{"formula": "a vacancy of Al paired with O in place of N at the 180° domain wall on (11-20) in wurtzite AlN", "case": "the armchair inversion boundary, charge -2, defect at (0.333, 0.667, 0) and (-0.333, 0.333, 0) of the non-polar parent's cell, one defect per 107 Å² of wall", "xc": "r2SCAN+rVV10", "shortest bond of O (at its best place at the wall) [Å]": 1.79, "Bader charge of O (at its best place at the wall) [e]": -1.76, "shortest bond of O (in its preferred domain) [Å]": 1.80, "Bader charge of O (in its preferred domain) [e]": -1.75}
{"formula": "Mg in place of Ga paired with O in place of N at the 180° domain wall on (10-10) in wurtzite GaN", "case": "the zigzag inversion boundary IDB*, charge 0, defect at (0.333, 0.667, 0) and (-0.333, 0.333, 0) of the non-polar parent's cell, one defect per 99 Å² of wall", "xc": "r2SCAN+rVV10", "shortest bond of O (in its preferred domain) [Å]": 1.98, "Bader charge of O (in its preferred domain) [e]": -1.42}